| Formula | Space group | Method | Shear modulus [GPa] | Young modulus [GPa] |
|---|---|---|---|---|
| Re2Ru2Ni3O12 | C2/m | DFT (PBE) | 96 | 253 |
| Os4Ti2GeAs | P4/mmm | DFT (r2SCAN) | 104 | 274 |
| Pt2Ti7B10 | Cmmm | DFT (PBE) | 182.7 | 435 |
| Li2CaPb | Fm-3m | r2SCAN+rVV10 | 29 | 68 |
| VEu2O4 | I4/mmm | r2SCAN+rVV10 | 80 | 209 |
| Ni2BeF6 | P4_2/mnm | DFT (r2SCAN) | 53 | 140 |
| matlockite-type europium(II) fluoride bromide | - | r2SCAN+rVV10 | 27 | 68 |
| alpha-anhydrous cadmium sulfate | Pmn2_1 | r2SCAN+rVV10 | 31 | 83 |
| W2CoNiSi2 | Cmcm | DFT (r2SCAN) | 173.2 | 435 |
| ScTi4S5 | C2 | DFT (r2SCAN) | 103 | 247 |
| caesium dicyanamide (CsC2N3) | C2 | r2SCAN+rVV10 | 13.6 | 35 |
| NbSiO4 | I4_1/amd | DFT (r2SCAN) | 87 | 231 |